[r2SCAN] BaSnF6 (space group R-3) (remark: without LO-TO splitting): highest optical phonon frequency at Γ = 575 1/cm
[r2SCAN] Cu2ScO4 (space group C2/c) (remark: without LO-TO splitting): highest optical phonon frequency at Γ = 680 1/cm
[r2SCAN] hexagonal LiIO3 (remark: without LO-TO splitting): highest optical phonon frequency at Γ = 816 1/cm [lab value: highest zone-centre phonon = 848 cm⁻¹ (single crystal, E1 polar mode, Raman)]
[r2SCAN+U] CuMg14NiO16 (space group P4/mmm) (remark: without LO-TO splitting): highest optical phonon frequency at Γ = 626 1/cm
[r2SCAN+U] BiNiF5 (space group C2/c) (remark: has imaginary modes; without LO-TO splitting): highest optical phonon frequency at Γ = 531 1/cm
[r2SCAN+rVV10] CoMnS2 (space group P-4m2) (remark: has imaginary modes; without LO-TO splitting): highest optical phonon frequency at Γ = 327 1/cm
[r2SCAN+U] NiTeO3 (space group Pnma) (remark: without LO-TO splitting): highest optical phonon frequency at Γ = 696 1/cm
[r2SCAN+U] LiMnVF6 (space group P321) (remark: without LO-TO splitting): highest optical phonon frequency at Γ = 587 1/cm
[r2SCAN] CuAuAl2O4 (space group P-6m2) (remark: without LO-TO splitting): highest optical phonon frequency at Γ = 830 1/cm
[r2SCAN] Ag5BiSe4 (space group Immm) (remark: has imaginary modes; without LO-TO splitting): highest optical phonon frequency at Γ = 176 1/cm
[r2SCAN] Zr3O (space group R-3c) (remark: without LO-TO splitting): highest optical phonon frequency at Γ = 438 1/cm
[r2SCAN+rVV10] Sr6Bi3O2 (space group I4/mmm) (remark: without LO-TO splitting): highest optical phonon frequency at Γ = 327 1/cm
[r2SCAN+rVV10] Li2Sn(OH)6·2H2O (space group P21/c) (remark: without LO-TO splitting): highest optical phonon frequency at Γ = 3544 1/cm
[r2SCAN] pyrochlore Tb2Ru2O7 (remark: without LO-TO splitting): highest optical phonon frequency at Γ = 691 1/cm
[r2SCAN] monoclinic CoGe (space group C2/m) (remark: without LO-TO splitting): highest optical phonon frequency at Γ = 361 1/cm
[r2SCAN+U] SrCoP2O7 (space group P21/c) (remark: without LO-TO splitting): highest optical phonon frequency at Γ = 1169 1/cm